I4/mmm Y₂BiO₂(001) on a P4̄m2 InGaP₂(100) [zincblende (110)] substrate, lattice match 2 / r2SCAN+rVV10 / shortest distance across 2.76 Å / interface dipole -1.05 eV